Calculated properties

Task: estimate the scalar-relativistic ωB97M-V result for a pair of neutral Cu and In atoms in vacuum (lowest electronic state found, relative to the separated-atom limit) (remark: not checked against measurements).
Answer: pair interaction energy at an interatomic distance of 1.3 Å 40.42 eV, pair interaction energy at an interatomic distance of 1.4 Å 25.51 eV, pair interaction energy at an interatomic distance of 1.5 Å 16.02 eV, pair interaction energy at an interatomic distance of 1.6 Å 9.658 eV, pair interaction energy at an interatomic distance of 1.8 Å 2.756 eV and pair interaction energy at an interatomic distance of 2 Å -0.234 eV

Task: estimate the scalar-relativistic LDA result for a pair of neutral I and Ta atoms in vacuum (lowest electronic state found, relative to the separated-atom limit) (remark: not checked against measurements; lacks spin-orbit coupling, which matters here).
Answer: pair interaction energy at an interatomic distance of 1.1 Å 193.6 eV, pair interaction energy at an interatomic distance of 1.2 Å 127.5 eV, pair interaction energy at an interatomic distance of 1.3 Å 85.20 eV, pair interaction energy at an interatomic distance of 1.4 Å 57.11 eV, pair interaction energy at an interatomic distance of 1.5 Å 37.02 eV and pair interaction energy at an interatomic distance of 1.6 Å 23.23 eV

Task: estimate the scalar-relativistic LDA result for an isolated pair of neutral S and Ru atoms (lowest electronic state found, relative to the separate atoms) (remark: not checked against measurements).
Answer: pair interaction energy at an interatomic distance of 2 Å -5.668 eV

Task: estimate the scalar-relativistic r²SCAN result for a pair of neutral He and Xe atoms in vacuum (lowest electronic state found, relative to the separated-atom limit) (remark: this method missed its lab check on noble gases' repulsion below 80 eV).
Answer: pair interaction energy at an interatomic distance of 1.4 Å 10.14 eV, pair interaction energy at an interatomic distance of 1.5 Å 7.618 eV, pair interaction energy at an interatomic distance of 1.6 Å 5.698 eV, pair interaction energy at an interatomic distance of 1.8 Å 3.132 eV, pair interaction energy at an interatomic distance of 2 Å 1.681 eV and pair interaction energy at an interatomic distance of 2.2 Å 0.883 eV

Q: What does scalar-relativistic MP2 give for an isolated pair of neutral Rh and Te atoms (lowest electronic state found, relative to the separate atoms) (remark: not checked against measurements; far from CCSD(T), as second order isn't enough)?
A: The pair interaction energy at an interatomic distance of 1.6 Å is 14.01 eV.

Task: estimate the scalar-relativistic CCSD(T) result for a pair of neutral H and P atoms in vacuum (lowest electronic state found, relative to the separated-atom limit) (remark: not checked against measurements).
Answer: pair interaction energy at an interatomic distance of 0.6 Å 35.04 eV, pair interaction energy at an interatomic distance of 0.7 Å 19.65 eV, pair interaction energy at an interatomic distance of 0.8 Å 10.14 eV, pair interaction energy at an interatomic distance of 0.9 Å 4.327 eV, pair interaction energy at an interatomic distance of 1 Å 0.820 eV and pair interaction energy at an interatomic distance of 1.1 Å -1.232 eV

Q: What does scalar-relativistic MP2 give for an isolated pair of neutral Mn and Ga atoms (lowest electronic state found, relative to the separate atoms) (remark: not checked against measurements)?
A: The pair interaction energy at an interatomic distance of 0.6 Å is 663.3 eV, the pair interaction energy at an interatomic distance of 0.7 Å is 389.7 eV, the pair interaction energy at an interatomic distance of 0.8 Å is 240.9 eV, the pair interaction energy at an interatomic distance of 0.9 Å is 148.9 eV, the pair interaction energy at an interatomic distance of 1 Å is 92.02 eV and the pair interaction energy at an interatomic distance of 1.1 Å is 57.83 eV.

Task: estimate the scalar-relativistic ωB97M-V result for a pair of neutral Ca and Fe atoms in vacuum (lowest electronic state found, relative to the separated-atom limit) (remark: not checked against measurements).
Answer: pair interaction energy at an interatomic distance of 1.8 Å 2.326 eV, pair interaction energy at an interatomic distance of 2 Å 1.555 eV and pair interaction energy at an interatomic distance of 2.2 Å 0.692 eV

Q: What does scalar-relativistic Hartree-Fock give for a pair of neutral Na and Sr atoms in vacuum (lowest electronic state found, relative to the separated-atom limit) (remark: not checked against measurements)?
A: The pair interaction energy at an interatomic distance of 1.8 Å is 7.168 eV, the pair interaction energy at an interatomic distance of 2 Å is 4.531 eV, the pair interaction energy at an interatomic distance of 2.2 Å is 3.078 eV, the pair interaction energy at an interatomic distance of 2.4 Å is 2.186 eV, the pair interaction energy at an interatomic distance of 2.6 Å is 1.550 eV and the pair interaction energy at an interatomic distance of 2.8 Å is 1.004 eV.

Task: estimate the scalar-relativistic r²SCAN result for a pair of neutral F and Os atoms in vacuum (lowest electronic state found, relative to the separated-atom limit) (remark: not checked against measurements).
Answer: pair interaction energy at an interatomic distance of 0.5 Å 1001.2 eV, pair interaction energy at an interatomic distance of 0.6 Å 539.9 eV and pair interaction energy at an interatomic distance of 0.7 Å 297.5 eV

Task: estimate the scalar-relativistic PBE0 result for a pair of neutral Cs and Lu atoms in vacuum (lowest electronic state found, relative to the separated-atom limit) (remark: not checked against measurements).
Answer: pair interaction energy at an interatomic distance of 2.6 Å 0.960 eV, pair interaction energy at an interatomic distance of 2.8 Å 0.322 eV, pair interaction energy at an interatomic distance of 3 Å -0.027 eV and pair interaction energy at an interatomic distance of 3.25 Å -0.224 eV

Q: What does scalar-relativistic Hartree-Fock give for a pair of neutral Ni and Sn atoms in vacuum (lowest electronic state found, relative to the separated-atom limit) (remark: not checked against measurements)?
A: The pair interaction energy at an interatomic distance of 1.3 Å is 43.06 eV, the pair interaction energy at an interatomic distance of 1.4 Å is 28.65 eV, the pair interaction energy at an interatomic distance of 1.5 Å is 18.87 eV, the pair interaction energy at an interatomic distance of 1.6 Å is 12.54 eV, the pair interaction energy at an interatomic distance of 1.8 Å is 5.725 eV and the pair interaction energy at an interatomic distance of 2 Å is 2.597 eV.

Task: estimate the scalar-relativistic PBE0 result for a pair of neutral Br and Mo atoms in vacuum (lowest electronic state found, relative to the separated-atom limit) (remark: not checked against measurements).
Answer: pair interaction energy at an interatomic distance of 0.7 Å 702.0 eV, pair interaction energy at an interatomic distance of 0.8 Å 437.7 eV, pair interaction energy at an interatomic distance of 0.9 Å 280.9 eV, pair interaction energy at an interatomic distance of 1 Å 182.1 eV, pair interaction energy at an interatomic distance of 1.1 Å 118.4 eV and pair interaction energy at an interatomic distance of 1.2 Å 77.18 eV

Q: What does scalar-relativistic MP2 give for a pair of neutral V and La atoms in vacuum (lowest electronic state found, relative to the separated-atom limit) (remark: not checked against measurements)?
A: The pair interaction energy at an interatomic distance of 0.4 Å is 3866.1 eV, the pair interaction energy at an interatomic distance of 0.45 Å is 2782.3 eV, the pair interaction energy at an interatomic distance of 0.5 Å is 1999.8 eV, the pair interaction energy at an interatomic distance of 0.6 Å is 1075.4 eV, the pair interaction energy at an interatomic distance of 0.7 Å is 627.0 eV and the pair interaction energy at an interatomic distance of 0.8 Å is 390.2 eV.

Task: estimate the scalar-relativistic r²SCAN result for a pair of neutral Al and Pd atoms in vacuum (lowest electronic state found, relative to the separated-atom limit) (remark: not checked against measurements).
Answer: pair interaction energy at an interatomic distance of 0.2 Å 10782.3 eV, pair interaction energy at an interatomic distance of 0.25 Å 6611.4 eV, pair interaction energy at an interatomic distance of 0.3 Å 4345.5 eV, pair interaction energy at an interatomic distance of 0.35 Å 3026.0 eV, pair interaction energy at an interatomic distance of 0.4 Å 2160.5 eV and pair interaction energy at an interatomic distance of 0.45 Å 1549.8 eV

Task: estimate the scalar-relativistic CCSD(T) result for an isolated pair of neutral Sn and Cs atoms (lowest electronic state found, relative to the separate atoms) (remark: not checked against measurements).
Answer: pair interaction energy at an interatomic distance of 0.45 Å 4994.0 eV, pair interaction energy at an interatomic distance of 0.5 Å 3691.0 eV, pair interaction energy at an interatomic distance of 0.6 Å 2071.1 eV, pair interaction energy at an interatomic distance of 0.7 Å 1232.6 eV, pair interaction energy at an interatomic distance of 0.8 Å 785.9 eV and pair interaction energy at an interatomic distance of 0.9 Å 501.7 eV